DFT results

* H/Si(110) (H-capped everywhere but the reacting site), gain peak (mostly the symmetric Si-H stretch of SiH2 bonded to Cl and Ge) in the infrared difference spectrum (after less before, reacting groups only, field normal to the surface, 20 cm-1 line width) of the step SiH2Cl2(g) → SiH2Cl* + Cl* (at two bonded surface atoms (bare Ge and bare Ge)), lateral cell size 1.3 nm²: r2SCAN+rVV10 (remark: the product may have lower forms) harmonic wavenumber 2218 cm-1